First-principles data

At the hybrid DFT (HSE06) level, Bi2CdCs2Mg (space group P-4m2, #115) shows a calculated smallest direct band-gap energy Eg,dir of 0.53 eV and a calculated band gap with SOC of 0.00 eV.
According to r²SCAN+rVV10, Ag2TiV2Te6 (space group C2/m) has a density of states at the Fermi level of 0.23 per eV per atom.